Crystal; Case; Theory; Remark; Result
Si(110), with one H on each top Si atom; "etch step (*Si)(*SiH)Si(OH)2 + H2O(g) → (*SiH)Si(OH)3 + *SiH (H2O breaking the Si-Si back bond; once the site has reacted with 1 H2O), 1.25 nm² cell"; HSE06-D3(BJ)//r2SCAN+rVV10 with a ωB97M-V cluster correction; not checked against measurements; "adsorption energy before reaction (negative if bound) -0.45 eV; reaction energy (from the separated reactants to the product) -1.58 eV"
α-cristobalite SiO2(101) surface with 4.9 single silanols/nm²; etch step (*O)3Si(SH) + H2O(g) → (*O)2Si(OH)(SH) + *OH (H2O breaking the Si-O back bond), 1.63 nm² cell; HSE06-D3(BJ)//r2SCAN+rVV10 with a CCSD(T) cluster correction; not checked against measurements; adsorption energy before reaction (negative if bound) -0.72 eV
Ge(100)-2×1 with the dangling bond of every dimer atom saturated by one F; etch step (*Ge)2(*GeF)GeF + MeOH(g) → (*Ge)2(*GeF)Ge(OCH3) + HF(g) (MeOH replacing F), 1.28 nm² cell; r2SCAN+rVV10; not checked against measurements; "adsorption energy before reaction (negative if bound) -0.80 eV; reaction energy (from the separated reactants to the separated products) -0.02 eV; reaction energy (from the separated reactants to the adsorbed products, before desorption) -0.72 eV; desorption energy of the gaseous product 0.70 eV"
NH2/NH-terminated β-Si3N4(0001) (6.0 and 6.0 nm⁻², respectively); "reaction N-GaMe2* + N2H4 → N-GaMe(NHNH2)* + CH4 (co-reactant's ligand exchange; following N-H* + GaMe3 → N-GaMe2* + CH4; the grafted Ga is bonded to one N and one NH2 of the surface), 1.50 nm² cell"; RPBE//r2SCAN+rVV10; not checked against measurements; "adsorption energy before reaction (negative if bound) -0.08 eV; reaction energy (from the separated reactants to the separated products) -0.63 eV; reaction energy (from the separated reactants to the separated products, at the best site found) -0.88 eV; reaction energy (from the separated reactants to the adsorbed products, before desorption) -0.51 eV; desorption energy of the gaseous product -0.12 eV"
bare monoclinic HfO2(001); "etch step *HfF2 + HF(g) → *HfF2-F + H (on 1 O), where F is shared with Hf (HF splitting its H-F bond; once the site has reacted with 2 HF), 1.06 nm² cell"; RPBE//r2SCAN+rVV10; "not checked against measurements; the surface is metastable, as it has a lower form"; adsorption energy before reaction (negative if bound) -0.06 eV
GaN(10-10) slab whose top Ga atoms each carry one NH2 and whose top N atoms each carry one H; "reaction N-GaMe2* + N → N-GaMe(CH2)* + NH (hydrogen abstraction by a radical; following N-H* + GaMe3 → N-GaMe2* + CH4; the grafted Ga is bonded to one N and one NH2 of the surface), 0.99 nm² cell"; r2SCAN+rVV10; "not checked against measurements; no other adsorption site was searched"; adsorption energy before reaction (negative if bound) -0.09 eV
Cl-covered Si0.5Ge0.5(100) surface (2×1, 1 Cl on each dimer atom); "etch step (*Si)2SiCl2 + Cl2(g) → (*Si)SiCl3 + *SiCl (Cl2 breaking the Si-Si back bond; once the site has reacted with 1 Cl2), at the Si that starts bonded to Cl at 2.04, Cl at 2.06, Si at 2.33 and Si at 2.33 Å, whose 2.33 Å bond breaks, 1.22 nm² cell"; HSE06-D3(BJ)//r2SCAN+rVV10 with a ωB97M-V cluster correction; "not checked against measurements; includes the strain of a crowded layer; one random arrangement of the alloy"; "adsorption energy before reaction (negative if bound) -0.19 eV; reaction energy (from the separated reactants to the product) -2.78 eV"
fluorinated α-Al2O3(0001) with 10.2 F/nm²; ligand transfer F* + B(CH3)3 → CH3* + BF(CH3)2, which hands CH3 to a top Al atom (originally bonded to 2 O and 2 F), 1.37 nm² cell; RPBE//r2SCAN+rVV10; "not checked against measurements; the starting site has a lower form"; "adsorption energy before reaction (negative if bound) 0.50 eV; reaction energy (from the separated reactants to the separated products) 0.09 eV; reaction energy (from the separated reactants to the adsorbed products, before desorption) 0.69 eV; desorption energy of the gaseous product -0.59 eV"
rutile TiO2(110), clean surface; reaction ZnEt2 → ZnEt* + Et* (dissociative adsorption), 1.15 nm² cell; rev-vdW-DF2//r2SCAN+rVV10; "not checked against measurements; sensitive to the slab's thickness"; "adsorption energy before reaction (negative if bound) -0.75 eV; reaction energy (from the separated reactants to the product) -1.07 eV"
Cl-covered Ge(001)-2×1; "reaction SiH4(g) + Cl* → SiH3* + HCl(g) (exchange with a surface group; the two bonds swap partners) at a surface Sn atom next to Ge, 2.56 nm² cell"; ωB97M-V//r2SCAN+rVV10; not checked against measurements; "adsorption energy before reaction (negative if bound) -0.24 eV; reaction energy (from the separated reactants to the separated products) 0.15 eV; reaction energy (from the separated reactants to the adsorbed products, before desorption) 0.01 eV; desorption energy of the gaseous product 0.15 eV"
otherwise H-terminated 4H-SiC(000-1) with bilayer steps; "reaction Si2H6(g) → SiH3* + SiH3* (dissociative adsorption; SiH3 goes to the C atom and SiH3 to the Si atom) at an atom of a step's edge and the lower terrace's nearest (bare Si and bare C), 2.62 nm² cell"; rev-vdW-DF2//r2SCAN+rVV10; not checked against measurements; "adsorption energy before reaction (negative if bound) -0.32 eV; reaction energy (from the separated reactants to the product) -2.37 eV"
sixfold-coordinated site on ScF3(100); ligand transfer F* + Si(CH3)4 → CH3* + SiF(CH3)3, which hands CH3 to a top Sc atom (originally bonded to 6 F), 1.62 nm² cell; RPBE//r2SCAN+rVV10; not checked against measurements; "adsorption energy before reaction (negative if bound) -0.09 eV; reaction energy (from the separated reactants to the separated products) 1.43 eV; reaction energy (from the separated reactants to the adsorbed products, before desorption) 1.63 eV; desorption energy of the gaseous product -0.21 eV; reaction energy (from the separated reactants to the separated products, in the surface's lowest form found) 1.04 eV"
clean GaAs(110) surface; "reaction GeH4(g) → GeH3* + H* (dissociative adsorption; GeH3 goes to the Ga atom and H to the As atom) at two bonded surface atoms (bare Ga and bare As), 1.35 nm² cell"; rev-vdW-DF2//r2SCAN+rVV10; not checked against measurements; "adsorption energy before reaction (negative if bound) -0.29 eV; reaction energy (from the separated reactants to the product) 0.03 eV; reaction energy (from the separated reactants to the product, at the best site found) -0.58 eV"